DFT results

Compound; Symmetry; System; Functional; Remark; Result
SnSSe; -; free-standing 2D crystal; PW91; doubtful; ionization energy 6.02 eV
TaNbW2; C2/m; C2/m atomic arrangement with 67% mixed pairs; PET-OMAD-S (machine-learned potential); -; "transverse speed of sound in a polycrystal 2.072 km/s; elastic Debye temperature 272.4 K"
Ga5InP6; P3m1; -; PBEsol; -; electron effective mass 0.16 electron masses
TiNbGe2Si2; C2; uniaxial strain ε = +1% along [100]; PBE; -; calculated band gap 0.00 eV
SrPb3S2Se2; R-3m; -; PBEsol; -; volume 27.4 Å³ per atom
α-plumbous oxide; -; biaxial ε∥ = -1.5%, (001) plane; rev-vdW-DF2; without LO-TO splitting; highest zone-center phonon 418 cm⁻¹
HfZrS4; R-3m; -; AM05; doubtful: it includes the strain energy of another functional's geometry; formation energy -1.26 eV per atom
La2MoSbSe2; P-4m2; at 2 GPa; PBE; -; "lattice constant a 4.035 Å; lattice constant c 9.533 Å; density 6.992 g/cm³; mean distance to the nearest neighbour 2.934 Å; shortest distance from Sb to its first shell of neighbours 2.853 Å; longest distance from Sb to its first shell of neighbours 2.853 Å"
ZrTi3O8; P-4m2; biaxial ε∥ = -1.2%, (001) plane; rigid-ion Morse (force field); -; volume 12.1 Å³ per atom
C15 YIr2; Fd-3m; -; PBE; -; density of states within about 0.2 eV of the Fermi level 0.598 states/eV per atom
Pb3GeSSe2Te; -; free-standing 2D crystal, uniaxial ε = -0.75% along the shortest lattice translation; PBE; doubtful; hole mass (harmonic mean over directions) 0.338 m_e
ScPtSn2; P4/mmm; on the lattice of LuPtSn2; PBEsol; -; "mean distance to the nearest neighbour 3.059 Å; mean distance from the Sc site to its 12 nearest neighbours 3.075 Å"